Calculations on a complex of substitutional Au and a Cr interstitial defect in Si (charge +1, spin 1, about C3v symmetry, nucleus: Au with 4 Si at 2.36 to 2.49 Å and 1 Cr at 2.59 Å, part of the defect, 2.59 Å from the atom with the most spin) with HSE (remark: transition-metal guests' couplings missed their lab check; may be spin-contaminated; rough, as it's sensitive to the k-mesh; the orbital term is left out, and may be large) yield a ¹⁹⁷Au isotropic hyperfine coupling constant of -9.76 MHz and an axial hyperfine constant b of the ¹⁹⁷Au nucleus (where A∥ = a + 2b) of 0.06 MHz.